Computed values

Task: estimate the DFT-LDA result for Cr3Si-type PtNb3.
Answer: density of states within about 0.4 eV of the Fermi level 1.066 states/eV per atom

Q: What does GGA-PBEsol give for CdKP (P4/nmm, No. 129) (remark: without LO-TO splitting)?
A: The highest zone-center phonon frequency is 254 cm⁻¹.

Task: estimate the r2SCAN+rVV10 result for h-BN (uniaxial [1-100] strain of +1.5%, laterally clamped).
Answer: energy relative to the unstrained cell 5.624 meV/atom and uniaxial stress, positive in tension 13.44 GPa

Task: estimate the vdW-DF-cx result for Mn2GeS4 (I-42m, No. 121) (remark: doubtful: it includes the strain energy of another functional's geometry).
Answer: formation energy -0.5 eV per atom

Q: What does evGW0@r2SCAN give for SnHfS4 (P3m1, No. 156) (biaxially strained by +1.5% in the (0001) plane)?
A: The calculated band gap is 2.3 eV.

Task: estimate the MACE-MPA-0 (machine-learned potential) result for VTi7C4 (R3m, No. 160).
Answer: formation energy -0.6 eV per atom

Task: estimate the MACE-MPA-0 (machine-learned potential) result for AuIr5Cr2 (I4/mmm, No. 139).
Answer: shear modulus (Hill average) 168.2 GPa, Young's modulus (Hill average) 420.9 GPa, highest zone-centre vibration of the computed cell 215.2 cm⁻¹, energy of mixing from CrIr3 and CrAu3 in the Pm-3m structure 162.1 meV/atom, Poisson's ratio (Hill average) 0.251 and longitudinal speed of sound in a polycrystal 5.275 km/s

Q: What does HSE give for PbCaSSe (R3m, No. 160)?
A: The volume is 26 Å³ per atom.

Task: estimate the optB88-vdW result for ZnSc2La (P4/mmm, No. 123).
Answer: density of states within about 0.2 eV of the Fermi level 1.330 states/eV per atom

Q: What does revM06 give for CuInSiS4 (I-4) (-0.5% biaxial strain in the (001) plane)?
A: The calculated smallest direct gap is 4.551 eV.

Q: What does vdW-DF2 give for Sr3Li3P2Sb (P-62m, No. 189) (remark: without LO-TO splitting)?
A: The highest zone-center phonon frequency is 313 cm⁻¹.

Task: estimate the Stillinger-Weber (force field) result for Cd3Hg2SSe4 (R3m).
Answer: bulk modulus 54 GPa